{"compound": "RbTlS", "space_group": "C2/m", "system": "(110)-oriented surface, 16.8 Å thick", "method": "r2SCAN meta-GGA", "remark": "doubtful: it includes the strain energy of another functional's geometry", "surface energy σ [J/m^2]": 0.2}